First-principles data

Calculations on a Si dangling bond (backed by two O and one Si) near the interface of SiO2 on Si0.75Ge0.25(110) strained to Si (1.4 Å into the amorphous SiO2 from interface 1) with HSE06 (remark: one site in one model; one charge is only metastable; this method missed its lab check) yield a Fermi level position above the Si₀.₇₅Ge₀.₂₅ VBM where the stable charge state changes between 0 and -1 of 1.23 eV, a thermodynamic transition level (0/-1), energy below the conduction band edge of Si₀.₇₅Ge₀.₂₅ of -0.34 eV, a thermodynamic transition level ε(0/-1) relative to the valence band maximum of amorphous SiO₂ of 5.04 eV and an energy from the 0/-1 transition level up to the amorphous SiO₂ CBM of 2.43 eV.
Calculations on V_Si near the fully strained Si₀.₇₅Ge₀.₂₅/Si(001) heterointerface (d_int = 0.7 Å in Si₀.₇₅Ge₀.₂₅ (interface #1), 1NN shell: 1 Ge, 3 Si) with HSE06 (remark: one site in one model; one charge is only metastable; this method missed its lab check) yield a Fermi level position above the Si₀.₇₅Ge₀.₂₅ VBM where the stable charge state changes between +2 and +1 of -0.21 eV, a thermodynamic transition level (+2/+1), energy below the conduction band edge of Si₀.₇₅Ge₀.₂₅ of 1.12 eV, a defect level (+2/+1) above E_V of silicon of 0.05 eV, a depth of the (+2/+1) transition level below the Si conduction band edge of 1.08 eV, a Fermi level position above the Si₀.₇₅Ge₀.₂₅ VBM where the stable charge state changes between +1 and 0 of -0.14 eV and a thermodynamic transition level (+1/0), energy below the conduction band edge of Si₀.₇₅Ge₀.₂₅ of 1.05 eV.
Calculations on a Si dangling bond (backed by two Ge and one O) with added O near the interface of HfO2/SiO2 on Si0.75Ge0.25(001) strained to Si (0.4 Å into the Si0.75Ge0.25 from interface 4, the lower (001) face of Si0.75Ge0.25 against SiO2) with HISS (remark: one site in one model; one charge is only metastable; a lower structure may be missing; the passivant also bonds to other atoms; includes a wider rearrangement of the stack; the same calculation in HSE06 missed its lab check) yield a Fermi level position above the Si₀.₇₅Ge₀.₂₅ VBM where the stable charge state changes between +1 and -1 of -0.19 eV and a Fermi level position above the Si₀.₇₅Ge₀.₂₅ VBM where the stable charge state changes between 0 and -1 of -0.31 eV.